First-principles data

AlN, Y_Al-Zn_Al, charge +1, spin 1, about C1 symmetry, nucleus: N with 3 Al at 1.86 to 1.90 Å and 1 Zn at 1.93 Å, 2.95 Å from the atom with the most spin by DD-PBE0 on HSE06 geometries -> isotropic ¹⁴N hyperfine coupling a 3.80 MHz, axial ¹⁴N hyperfine coupling b (A∥ = a + 2b) 4.23 MHz, quadrupole coupling eQVzz/h of ¹⁴N 1.82 MHz, net spin on the atom (in its Voronoi cell) 0.196 electrons